Simulation summary

Crystal  Space group  Theory  Average Bader charge of Hg [e]  Average Bader charge of Co [e]  Average Bader charge of C [e]  Average Bader charge of N [e]  Average Bader charge of S [e]
HgCoS$_4$C$_4$N$_4$  I$\bar{4}$  DFT-r2SCAN  0.63  1.43  0.59  -1.41  0.30